compound  symmetry  case  theory  remark  result
BaRuIrGe$_{2}$  I$\bar{4}$m2, tetragonal  -  DFT (r2SCAN)  -  lattice constant a 4.295 Å; lattice constant c 11.41 Å
Na$_{6}$CoSe$_{4}$  P6$_{3}$mc, hexagonal  neutral Se-site vacancy (V$_\text{Se}$) (7-fold site), 44-atom cell  CAM-B3LYP  -  calculated gap between filled and empty levels 2.085 eV; largest spin moment on one atom 2.556 μB
RhCo$_{3}$  P4/mmm, tetragonal  -  DFT-PBEsol  -  lattice constant a 2.556 Å; lattice constant c 6.930 Å; density 10.26 g/cm³; mean distance to the nearest neighbour 2.461 Å; shortest distance between two atoms 2.430 Å
Mg$_{2}$AgGa$_{8}$  Cmmm, orthorhombic  Ge replacing Ga (Ge$_\text{Ga}$) (site 3 of 3), 1 in 24  SOGGA  -  density of states within about 0.4 eV of the Fermi level 0.356 states/eV per atom
Ca$_{2}$Sn$_{2}$AsP  P4mm, tetragonal  -  PET-OMAD-S (machine-learned potential)  without LO-TO splitting  highest zone-center phonon frequency 335 cm⁻¹
Rb$_{2}$CdGe  Cmcm, orthorhombic  P replacing Ge (P$_\text{Ge}$), 1 in 8  SG4  doubtful: it includes the strain energy of another functional's geometry  substitution energy -0.49 eV
Sn$_{2}$PtSe$_{6}$  P$\bar{3}$1m, trigonal  -  r²SCAN+rVV10  -  lattice constant a 6.539 Å; lattice constant c 6.122 Å; density 6.639 g/cm³; mean distance to the nearest neighbour 2.559 Å; mean spacing of the layers 6.122 Å
LaAg$_{3}$Zn$_{2}$  P6/mmm, hexagonal  neutral Zn-site vacancy (V$_\text{Zn}$), 36-atom cell, from the pure elements  DFT (r2SCAN)  -  formation energy 0.97 eV